Calculations on platinum at an interstitial site (Ptᵢ) in fluorite CaF₂ with DD-RSH-CAM (remark: the guest may have taken a host atom's site) yield a distance between Pt and its nearest neighbor F in the +4 charge state of 1.88 angstrom and a distance between Pt and its nearest neighbor F in the +3 charge state of 1.91 angstrom.